Computed values

compound & space group & case & functional & remark & result \\
\hline
Hf$_{3}$Zr$_{2}$VN$_{6}$ & P3m1 & biaxially strained by +2% in the (0001) plane, cell otherwise fixed & r²SCAN+D3(BJ) & - & near-Fermi-level density of states (DOS, window half-width ≈ 0.4 eV) 0.425 states/eV per atom; elastic strain energy 18.29 meV/atom; average of the two in-plane principal stresses (tension taken as positive) 12.36 GPa \\
Ba$_{7}$Bi$_{3}$S$_{2}$ & I4/mmm & - & DFT (PBEsol) & - & near-Fermi-level density of states (DOS, window half-width ≈ 0.4 eV) 0.423 states/eV per atom \\
TaW$_{2}$SiGe & Pmc2$_{1}$ & - & BEEF-vdW & - & near-Fermi-level density of states (DOS, window half-width ≈ 0.4 eV) 0.604 states/eV per atom \\
V$_{2}$SSe$_{3}$ & Pmn2$_{1}$ & biaxially strained by +3% in the (001) plane, cell otherwise fixed & r²SCAN+rVV10 & doubtful: the average over energy may be far from the value at the Fermi level itself, and can even change the other way & near-Fermi-level density of states (DOS, window half-width ≈ 0.4 eV) 0.517 states/eV per atom \\
Cu$_{4}$SiGeTe$_{6}$ & Cm & (100) biaxial strain, ε = -1.6% & DFT (PBEsol) & - & near-Fermi-level density of states (DOS, window half-width ≈ 0.4 eV) 0.226 states/eV per atom; elastic strain energy 4.721 meV/atom; average of the two in-plane principal stresses (tension taken as positive) -1.882 GPa \\
RaCrS2 & P4/nmm & spins ferromagnetic & v2-sregTM & - & near-Fermi-level density of states (DOS, window half-width ≈ 0.4 eV) 0.210 states/eV per atom; spin polarization P close to the Fermi level 91.86 %; maximum atom-resolved spin moment 3.585 Bohr magnetons \\
Ta$_{8}$Nb$_{2}$VMo & I4/mmm & - & SG4 & - & near-Fermi-level density of states (DOS, window half-width ≈ 0.4 eV) 1.300 states/eV per atom \\
AlB$_{2}$Sb$_{3}$ & P6$_{3}$mc & - & r²SCAN+D4 & - & near-Fermi-level density of states (DOS, window half-width ≈ 0.4 eV) 0.130 states/eV per atom \\